Calculated properties

* porous organosilicate glass (SiCOH) with two methyl groups to three Si (modelled as Si27C18O45H54), reaction Si-O + H2S → Si-SH + H-O of one molecule with one Si-O bond, at the bond with the lowest transition state found: r2SCAN on r2SCAN+rVV10 geometries (remark: barely checked against measurements; the glass is a bond-switching model; probably about 0.2 eV too low, to judge by coupled cluster on molecules) activation energy E_a from the lowest-energy pre-reaction state at the bond 1.86 eV
* biaxially strained (−3.0%) clean Ge(001)-(2×1), neutral Ga atom on Ge's site, 1.20 nm² cell: rev-vdW-DF2//r2SCAN+rVV10 (remark: r2SCAN+rVV10 missed its lab check) segregation energy to the 6th atomic layer from the 9th (negative = energetically favored) 0.00 eV
* GaN (gallium nitride), Mn_{Ga}–Li_{i}, charge +1, spin 2, about C1 symmetry, nucleus: Mn with 4 N at 1.91 to 2.13 Å and 1 Li at 2.35 Å, part of the defect and with the most spin: r2SCAN on HSE06 geometries (remark: not checked against measurements) ⁵⁵Mn quadrupole coupling constant C_Q -48.9 MHz
* amorphous HfO2 with 6.7 OH per nm², then with OH replaced by Cl at 3.3 per nm², recoil ejection of HfCl from the surface, kick along the outward normal to the group HfCl as a whole with ligands that it shared with its neighbours, which has 5 Hf-O, 1 Hf-Cl and 1 Cl-Hf bonds to the surface and whose Hf lies 3.39 Å below the highest atom, 1.19 nm² cell at 0 K: HSE06 on r2SCAN geometries (remark: not checked against measurements; a learned potential made the glass) unrelaxed removal energy of neutral HfCl (all atoms fixed) 20.96 eV
* baddeleyite (zirconia), Ta_{Zr}–O_{i}, charge 0, spin 1/2, about C1 symmetry, nucleus: Zr with 8 O at 2.05 to 2.39 Å, 2.19 Å from the atom with the most spin: HSE06 hybrid DFT (remark: this charge is never the stable one; the isotropic part is numerically unsure by about 3 MHz; the isotropic part lacks core polarization) ⁹¹Zr Fermi contact term A_iso 12.5 MHz
* reaction Hf(N(CH3)2)3(NH)* → Hf(HN(CH3)2)(N(CH3)2)2N* on Hf/N-terminated HfN(100): harmonic transition-state theory on rev-vdW-DF2 (remark: this method missed its lab check on barriers) lg(k_fwd/s⁻¹) at 200 °C -5.7, lg(k_fwd/s⁻¹) at 300 °C -2.7, lg(k_fwd/s⁻¹) at 400 °C -0.6, log10 of the reverse rate constant in s⁻¹ at 300 °C 5.6
* polar orthorhombic HfO2 (space group 29) with cation-site Cr at 12.5% and compensating O vacancies on 3.12% of the O sublattice, stress-free, one quasi-random Hf28Cr4O62 cell, uniform polarization reversal with oxygen crossing the cation planes, through Pbcm: HSE06 on r2SCAN+rVV10 geometries (remark: not checked against measurements; includes an atom's hop to another site) activation barrier for ferroelectric switching 183.5 meV per formula unit
* Ru(0001) with one fcc-bound H atom per top-layer Ru atom, Si atom (bonded to 2 F and H, and to 3 Ru of the surface) of intact adsorbed SiF2, coverage 0.99 per nm²: RPBE ΔSCF on r2SCAN+rVV10 geometries (remark: its lab check passed, but had no case like this; a bond of the surface opens) Si 2p3/2 core-level binding energy relative to E_F (calibrated against one experimental peak) 101.15 eV